DFT results

[transition-state theory on HSE06-D3(BJ)//r2SCAN+rVV10] amorphous MoO3, OH coverage 4.1 nm⁻² (native MoOx model), tetrakis(dimethylamido)hafnium adsorbed on a full inhibitor layer of aniline (bound by aniline + OH* → C6H6N* + H2O; 2.7 per nm²), less one molecule per cell,, simulation cell cross-section 1.46 nm² (remark: not checked against measurements; one patch of a glass that a learned potential made; with estimated vibrations): Arrhenius activation energy of molecular desorption (250 °C) = 1.79 eV, log10 of the rate constant of molecular desorption in s⁻¹ (150 °C) = -1.0, log10 of the rate constant of molecular desorption in s⁻¹ (250 °C) = 3.2, log10 of the rate constant of molecular desorption in s⁻¹ (350 °C) = 5.9